Calculated properties

With r²SCAN+rVV10 on r²SCAN geometries, we obtain for the recoil ejection of SiF from the surface of Si(100)-(2×1), with one Cl on each dimer atom, then modified (Cl replaced by F: 3.4 per nm²) (kick along the outward normal to the group SiF as a whole, which has 3 Si-Si bonds to the surface and whose Si lies 1.93 Å below the highest atom, 1.18 nm² cell at 0 K) (remark: the same calculation in r2SCAN missed its lab check on differences between elements' cohesive energies) an unrelaxed removal energy of neutral SiF (all atoms fixed) of 6.50 eV.